Calculated properties

- Ta5W4Pt (space group No. 123), (101) surface plane, slab thickness = 12.7 Å: hybrid DFT (HSE06) work function 3.89 eV
- CaZnGe (space group No. 194), (11-20) surface plane, slab thickness = 6.4 Å: DFT (r2SCAN) work function 4.10 eV